Crystal	Space group	Case	Theory	Remark	Result
diamond-cubic Ge	-	N on a lattice site adjacent to Sn on a lattice site (N_Ge–Sn_Ge), net spin moment: 1 μB for charge 0, 0 μB for charge -1	DD-r²SCAN	one vibration describes it poorly; such values missed their lab check	ħω_eff, charge state q = 0, along the 0/-1 configuration coordinate 23 meV; Huang-Rhys parameter for charge state -1, from the relaxed geometry of charge state 0 8.0; ħω_eff, charge state q = -1, along the 0/-1 configuration coordinate 15 meV
a-Al2O3 terminated by OH at an areal density of 7.2 nm⁻²	-	band of the O-H stretch of hydrogen-bonded OH bonded to two Al (the lower in wavenumber of 2 such; one mode per cell), cell area 1.1 nm²	r²SCAN+rVV10	such values missed their lab check in r2SCAN+rVV10; one small patch, and a learned potential made the glass; rough for a hydrogen-bonded group	anharmonic wavenumber estimated from a Morse potential 3190 cm-1
reaction Ti(CH3CH(CH3)O)2* → Ti(CH3CH(CH2)O)(CH3CH(CH3)O)* + H* on Si/Ti-terminated Ti5Si3(0001)	-	-	harmonic transition-state theory on optB88-vdW//rev-vdW-DF2	the same calculation in rev-vdW-DF2 missed its lab check on barriers; the program warned about an electronic state	log10 kf(200 °C) in s⁻¹ 7.3; log10 kf(300 °C) in s⁻¹ 8.2; log10 kf(400 °C) in s⁻¹ 8.8; log10(k_rev/s⁻¹) at 300 °C, per site at unit coverages -4.8
gaseous InMe(NHtBu)	-	name: (tert-butylamido)(methyl)indium	binary-encounter-Bethe (BEB) theory on G0W0 levels//ωB97X-D3(BJ)	not checked against measurements	incident electron energy at maximum ionization cross section 72 eV
hydroxylated HfO2(001) of the monoclinic phase, with 7.6 bridging OH groups per nm²	-	reaction O-H* + O-SiH3* → (O)2SiH2* + H2 (later ligand exchange; following O-H* + SiH3(NiPr2) → O-SiH3* + HNiPr2; the grafted Si is bonded to one O of the surface), 1.06 nm² supercell	RPBE//r²SCAN+rVV10	not checked against measurements; may be largely strain	energy of the separated products relative to the initial state -0.08 eV; ΔEr to the adsorbed state, before desorption 0.18 eV; energy required to desorb the gaseous product -0.25 eV
wurtzite OZn	-	Ag dopant on a Zn site adjacent to a S dopant on an O site (Ag_Zn–S_O), most stable geometry for each charge state	DD-r²SCAN	not checked against measurements	lowest diagonal component of the elastic dipole tensor in its principal axes, for charge state -1 and a Fermi level at the valence band edge (positive if it swells the crystal) 15.3 eV; intermediate principal value of the elastic dipole tensor (positive = expansive) for charge state -1, Fermi level at the VBM 16.8 eV; P1 in the -1 charge state for EF = Ev (elastic dipole principal values ordered P1 ≥ P2 ≥ P3, positive for dilatation of the crystal) 17.4 eV
step HCOOH* → HCOO* + H* on DMPD-precovered Ru(10-15) (1.2 DMPD/nm²)	-	1.69 nm² cell, dmpd: 2,4-dimethylpentadienyl	RPBE//rev-vdW-DF2	any barrier to entering the layer is left out	saddle-point energy with respect to the gaseous reactant -0.22 eV
the reactant complex of the gas-phase abstraction Co(tmeda)Cl2 + NH2 → Co(CH3N(CH2)CH2CH2N(CH3)CH3)Cl2 + NH3	-	triplet; tmeda: tetramethylethylenediamine	PW6B95-D3(BJ)//ωB97X-D3(BJ)	not checked against measurements; spin-contaminated	ΔH_298 with respect to the isolated reactants -82.9 kJ mol⁻¹
amorphous InGaZnO4	-	In atom (bonded to 5 O; to 6 O without the defect; 2.53 Å from the defect) at an O vacancy holding one H (charge -1; as H on metal; the missing O was bonded to 3 In and 1 Zn; nearest metals In at 1.7 Å, Zn at 1.7 Å, In at 2.1 Å, In at 2.5 Å and Ga at 3.6 Å)	HSE06 on r²SCAN geometries	such values missed their lab check, which had only other elements; a learned potential made the glass; it may ionize in a larger cell; metals trap two of the electrons, and in HSE06 such forms are almost never as stable as charge +1	¹¹⁵In NQCC (C_Q) 155 MHz
(101) surface of α-cristobalite SiO2 with a single-silanol density of 4.9 nm⁻²	-	etch step (*O)SiF(CH3)2 + HF(g) → *OH + SiF2(CH3)2(g) (HF breaking the last Si-O back bond), 1.63 nm² surface cell	r²SCAN+rVV10	-	vacuum-referenced highest occupied eigenvalue of the slab prior to the step -7.69 eV; E_LUMO − E_vac of the slab before reaction -1.24 eV; change Δp in the outward component of the cell's electric dipole moment from the starting surface to the activated complex -0.24 e Å
tin substituting for indium together with added fluorine near the amorphous HfO2/amorphous In2O3 interface	-	in the amorphous In2O3, 3.0 Å away from interface 1	hybrid DFT (HSE06)	one site in one model; shallow levels aren't counted	most stable defect charge state with the Fermi energy at the amorphous In2O3 valence-band edge 2 e; stable defect charge for the Fermi level at the bottom of the conduction band of amorphous In2O3 0.00 e
amorphous InZnO_x (In/Zn = 1/3)	-	In atom (bonded to 5 O; 3.69 Å from the defect) (the higher in coupling of 2 such) at an O vacancy with one H 3.9 Å away (charge -1; as H on metal; the missing O was bonded to 1 In and 3 Zn; the metals nearest to the vacant site are Zn at 1.5 Å, Zn at 1.7 Å, Zn at 1.8 Å, Zn at 2.6 Å and Zn at 2.9 Å)	LAK on r²SCAN geometries	such values missed their lab check, which had only other elements; a learned potential made the glass; metals trap two of the electrons, and in HSE06 such forms are almost never as stable as charge +1	¹¹⁵In NQCC (C_Q) 273 MHz
single S atom adsorbed on Pt(100)	-	-	RPBE	not checked against measurements	Eb of the adatom relative to the free atom (negative = bound) -5.115 eV
cubic O3Y2	Ia-3	F dopant on an O site adjacent to a F dopant on an O site (F_O–F_O), charge +1, spin 1/2, about C1 symmetry, nucleus: O with 4 Y at 2.21 to 2.30 Å, 4.66 Å from the atom with the most spin	r²SCAN on HSE06 geometries	this charge is never the stable one; the sign means little, as η is near 1	electric quadrupole interaction constant eQV_zz/h of O-17 1.10 MHz
non-crystalline In2O3	-	O atom (bonded to 3 In; 3.07 Å from the defect) at an O vacancy with one H 2.6 Å away (charge -1; as H on metal; the missing O was bonded to 4 In; the metals nearest to the vacant site are In at 1.8 Å, In at 2.1 Å, In at 2.3 Å, In at 3.0 Å and In at 3.9 Å)	DFT (r2SCAN)	such values missed their lab check; a learned potential made the glass; it may ionize in a larger cell; metals trap two of the electrons, and in HSE06 such forms are almost never as stable as charge +1	¹⁷O quadrupolar coupling constant C_Q 5.16 MHz; EFG tensor asymmetry 0.33
an O vacancy with added F near the interface of amorphous Al2O3 on amorphous SiO2	-	0.5 Å into the amorphous SiO2 from interface 1	hybrid DFT (HSE06)	one site in one model; a lower state of another sort isn't counted; includes a wider rearrangement of the stack; not checked against measurements	binding energy with respect to atomic F (positive = exothermic binding) at EF = EV of amorphous Al2O3 4.53 eV
RhSi	Pnma	Ir migration by the vacancy mechanism, on Rh's site, paired with a vacancy of Rh, axes b < a < c, rich limits set by the pure elements or spontaneous vacancies, ignoring other compounds	PBEsol on r²SCAN geometries	the same calculation in r2SCAN missed its lab check; diffusion in real samples may be far faster	activation energy of diffusion with equilibrium vacancies, Rh-rich 5.77 eV; activation energy of diffusion with equilibrium vacancies, Si-rich 4.00 eV
a-In–Ga–Zn–O with cation ratio In:Ga:Zn = 2:1:1	-	O atom (bonded to 2 In and 1 Zn; 2.60 Å from the defect) at an O vacancy holding one H (charge -1; as H on metal; the missing O was bonded to 2 In and 1 Ga; nearest metals In at 2.0 Å, In at 2.1 Å, Ga at 2.1 Å, Zn at 2.7 Å and Zn at 3.2 Å)	HSE06 on r²SCAN geometries	such values missed their lab check; a learned potential made the glass; it may ionize in a larger cell; metals trap two of the electrons, and in HSE06 such forms are almost never as stable as charge +1	¹⁷O quadrupolar coupling constant C_Q 5.14 MHz
interstitial F in amorphous In-Zn oxide (In:Zn = 2:1)	-	mean over 5 sites with 1 In + 2 Zn around the defect's anion	hybrid DFT (HSE06)	a learned potential made the glass; not checked against measurements; a lower hop is often missed; one hop doesn't show how mobile it is	lowest energy barrier for one F jump between sites at charge state -1 0.92 eV
clean GaAs(110) slab	-	surface As atom (bonded to 3 Ga, and to Ru of the adsorbate; 0.1 Å below the adsorbate-free surface's top heavy atom) beside intact adsorbed RuO4, areal coverage of 0.74 per square nanometer	HSE06 ΔSCF on r²SCAN+rVV10 geometries	its lab check passed, but had no case like this; partly dissociated, with a bond stretched by over 18%; its calibration, in a metal, may not carry over; a bond of the surface opens	As 3d5/2 core-level binding energy (CLBE, from the surface's pre-adsorption vacuum level, aligned to one measured peak) 46.33 eV
ordered Hf0.5Zr0.5O2	Pc	Ta dopant on a Hf site (Ta_Hf), net spin moment: 0 μB for charge -3, 1 μB for charge -4	HISS	the carrier changes its orbital on the way; such barriers missed their lab check, and real ones can be far lower	Marcus barrier height for electron trapping at the defect with charge -3 0.13 eV
gas-phase reaction of ZnCl2 with (CH3)2NNH2 giving Zn(CH3N(CH3)NH)Cl and HCl	-	-	collision-limit rate theory on r²SCAN-D4//ωB97X-D3(BJ)	the same calculation in ωB97M-V missed its lab check on rates; no saddle was found, and the real rate may be far lower	upper bound on log10(k∞/cm³ molecule⁻¹ s⁻¹) at 100 °C -23.1; upper bound on log10(k∞/cm³ molecule⁻¹ s⁻¹) at 200 °C -20.2; upper bound on log10(k∞/cm³ molecule⁻¹ s⁻¹) at 300 °C -18.3; upper bound on log10(k∞/cm³ molecule⁻¹ s⁻¹) at 400 °C -17.0
solution-phase equilibrium CH2N5⁻ + [Au(CH3N5)(OH)(H2O)2]²⁺ ⇌ [Au(CH3N5)2(OH)2]⁺ + H2O (solvent: water)	-	ligand, in any protonation state: 5-aminotetrazolate	r²SCAN-D4/SMD//B3LYP-D4 with 12 explicit outer waters	the same calculation in ωB97M-V/SMD missed its lab check; the method's mean absolute error on like measurements is 2.9 log units	log10 of the association constant at 25 °C 11.3
hydrolysis of the Ge-Ge bond in Ge(OH)2F-GeH3 (a cluster model of germanium) in aqueous solution	-	neat H₂O, associative path, 3 added explicit H₂O	ωB97M-V/C-PCM//B3LYP-D4	this method missed its lab check; a structure keeps a stray imaginary mode	ΔGPC relative to isolated reactants (T = 25 °C) 29.4 kJ mol⁻¹